According to harmonic transition-state theory on r2SCAN+rVV10//rev-vdW-DF2, the conversion of adsorbed CH$_3$C(O)NCH and adsorbed oxygen into adsorbed CH$_3$C(O)NC and adsorbed OH on Co(0001) (remark: the same calculation in rev-vdW-DF2 missed its lab check on barriers; a lower path, on which other bonds change too, may exist) has a log10 of the forward rate coefficient in s⁻¹ per surface site at 200 °C, for unit coverages of the reactants of 0.6, a log10 of the forward rate coefficient in s⁻¹ per surface site at 300 °C, for unit coverages of the reactants of 2.9, a log10 of the forward rate coefficient in s⁻¹ per surface site at 400 °C, for unit coverages of the reactants of 4.5 and a log10 of the reverse reaction rate per site in s⁻¹ at unit coverages and 300 °C of 1.8.

At the harmonic transition-state theory on r2SCAN+rVV10//rev-vdW-DF2 level, dissociation of adsorbed CH$_3$CH(CH$_3$)NCHC into CH$_3$C(CH$_3$)NCHC* and H* on Si-terminated NiSi$_2$(111) (remark: the same calculation in rev-vdW-DF2 missed its lab check on barriers) shows a base-10 logarithm of the forward reaction rate constant in s⁻¹ at 200 °C of 0.1, a base-10 logarithm of the forward reaction rate constant in s⁻¹ at 300 °C of 2.3, a base-10 logarithm of the forward reaction rate constant in s⁻¹ at 400 °C of 3.8 and a log10 of the reverse reaction rate per site in s⁻¹ at unit coverages and 300 °C of 7.5.

At the harmonic transition-state theory on rev-vdW-DF2 level, SiFCH3(a) → SiCH3(a) + F(a) on the Ru(0001) facet (remark: this method missed its lab check on barriers) shows a base-10 logarithm of the forward reaction rate constant in s⁻¹ at 200 °C of 4.2, a base-10 logarithm of the forward reaction rate constant in s⁻¹ at 300 °C of 5.7, a base-10 logarithm of the forward reaction rate constant in s⁻¹ at 400 °C of 6.7 and a log10 of the reverse reaction rate per site in s⁻¹ at unit coverages and 300 °C of 9.6.

At the harmonic transition-state theory on r2SCAN+rVV10//rev-vdW-DF2 level, SiHF$_2$_ads → SiF$_2$_ads + H_ads on silicon-terminated TiSi$_2$(111) with the C54 structure (remark: the same calculation in rev-vdW-DF2 missed its lab check on barriers) shows a base-10 logarithm of the forward reaction rate constant in s⁻¹ at 200 °C of 10.1, a base-10 logarithm of the forward reaction rate constant in s⁻¹ at 300 °C of 10.4, a base-10 logarithm of the forward reaction rate constant in s⁻¹ at 400 °C of 10.7 and a log10 of the reverse reaction rate per site in s⁻¹ at unit coverages and 300 °C of 9.2.